Crystal, Space group, Case, Method, Remark, "Change in the relaxed work of separation per Cr atom (its segregation energy from the crystal to the new surface, negative if it embrittles) [eV]", Relative change in the relaxed work of separation (from the pure crystal's) [%]
Cu, Fm3̄m, "(100) cleavage through a layer of substitutional Cr on Cu sites, Cr coverage 3.92 atoms nm⁻² or 1 per 4 primitive 1×1 cells, no net cell charge, cleavage through a 1.79 Å interlayer gap", RPBE on rescaled r2SCAN geometries, the same calculation in r2SCAN missed its lab check, 0.10, 2.4